Computed values

MoGeSi in I4mm, -2.4% biaxial strain in the (110) plane by GGA-PBEsol -> a 3.221 Å, length of lattice vector c 7.816 Å, density ρ 8.057 g cm⁻³, ⟨dNN⟩ 2.566 Å, min. Si–1NN distance 2.566 Å, longest center-to-vertex distance in the Si coordination polyhedron 2.676 Å
MgLi₂ in Fd3̄m, +2% biaxial strain in the (001) plane, other dimensions held by SevenNet-0 (machine-learned potential) -> E_strain 2.693 meV per atom, average in-plane normal stress (+ tensile, − compressive) 1.045 GPa
Li₄YNbN₄ in P2/m by GGA-PBE (remark: doubtful: it includes the strain energy of another functional's geometry) -> formation energy from the elements -0.9 eV atom⁻¹
MgZrH₆ in R3̄m by PET-OMAD-S (machine-learned potential) (remark: without LO-TO splitting) -> ω_max(Γ) 1284 cm-1
Sn₂SSe, nanosheet by HSE06@PBE -> ionization potential 4.5 eV
Hf6CN3 in Pm, -0.75% biaxial strain in the (100) plane by GGA-PBEsol -> DOS within ~0.2 eV of EF 0.512 states/eV per atom, E_strain 2.584 meV per atom, average in-plane normal stress (+ tensile, − compressive) -3.944 GPa
LiCaPb₂ in F4̄3m by MACE-MPA-0 (machine-learned potential) -> cell volume per atom 29 Å³ per atom
Ti₃Ir₃GeSi₂ in P6̄2m by GGA-PBEsol -> calculated electronic band gap 0.0 eV
InGaS3 in R32 by GGA-PBEsol -> effective mass of electrons 0.07 m_0
GdScIr₄ in F4̄3m by r²SCAN -> DOS within ~0.2 eV of EF 0.574 states/eV per atom, spin polarisation near the Fermi level 7.40 %, largest atomic spin magnetic moment 6.823 μ_B
MgCdZn₂Se₄ in Pm by MACE-MPA-0+D3(BJ) (machine-learned potential) -> softest optical mode frequency at q = 0 (negative if unstable) 32.17 cm-1
Ga5P2As3 in R3m by GGA-PBEsol -> reciprocal of the direction-averaged inverse hole effective mass 0.131 m_0